At the r²SCAN level, PdCu4Sn (space group F-43m) shows a λ of 0.610 and an electronic mean free path at T = 300 K of 4.944 nm.

According to r²SCAN+SOC, InGa5P5Sb (space group P3m1) (-1.2% biaxial strain in the (0001) plane) has a mean atomic volume of 22 Å^3/atom.

At the vdW-DF2 level, InGaBAlP<sub>4</sub> (space group Pm, #6) shows an enthalpy of mixing ΔH<sub>mix</sub> from the Pm end members InGa<sub>2</sub>AlP<sub>4</sub> and InB<sub>2</sub>AlP<sub>4</sub> of 15.18 meV/atom.

According to HSE06, Au6LiAg (space group Cmmm) (+0.75% uniaxial strain along [010]) has a mean atomic volume of 17 Å^3/atom.

At the r²SCAN level, AlPS4 (space group I-4) shows an a of 5.590 Å, a c of 8.710 Å, a ρ of 2.272 g/cm^3, a mean NN distance of 2.085 Å, a shortest P–neighbor distance in the first coordination shell of 2.048 Å and a maximum distance from P to its first-shell neighbors of 2.048 Å.

At the r²SCAN level, WTaNb<sub>2</sub>C<sub>2</sub> (space group P3m1, #156) shows a formation energy per atom of -0.5 eV per atom.

At the r²SCAN+D3(BJ)-ATM level, YLi2RbCl6 (space group R-3, no. 148) (pressure: 2 GPa) shows a mean atomic volume of 26 Å^3/atom.

According to DD-r²SCANH, Ca2MgTe2S (space group Immm) has a theoretical band gap E<sub>g</sub> of 3.3 eV.

According to LDA, MgPtCu2 (space group P4/mmm) has a lowest Γ-point phonon frequency excluding acoustic modes (imaginary reported as negative) of 154.9 cm^-1.

According to SevenNet-l3i5 (machine-learned potential), ZnGeN<sub>2</sub> (space group R-3m, #166) has a lowest Γ-point phonon frequency excluding acoustic modes (imaginary reported as negative) of -81.44 cm^-1.

According to r²SCAN, Rb<sub>2</sub>CaCl<sub>2</sub>I<sub>2</sub> (space group I4/mmm, #139) (-1% biaxial strain in the (001) plane) (remark: without LO-TO splitting) has a highest optical phonon frequency at Γ of 297 cm^-1.

At the PBEsol level, NaAgTe (space group Cmme, #67) (remark: doubtful) shows a lowest Γ-point phonon frequency excluding acoustic modes (imaginary reported as negative) of 10.44 cm^-1.

According to HSEsol, Sr<sub>3</sub>Ta<sub>2</sub>O<sub>8</sub> (space group R-3m, #166) has a theoretical band gap E<sub>g</sub> of 5.6 eV.

At the SOGGA11-X level, Li<sub>2</sub>PbGeSe<sub>4</sub> (space group I-42m, #121) shows a theoretical band gap E<sub>g</sub> of 4.1 eV.

At the PBEsol level, NiRu3Cu8 (space group P-3m1) (on the lattice of Co3NiCu8) (remark: without LO-TO splitting) shows a highest optical phonon frequency at Γ of 327 cm^-1.

According to PBEsol, Hf2Ge (space group I4/mcm) (remark: without LO-TO splitting) has a highest optical phonon frequency at Γ of 257 cm^-1.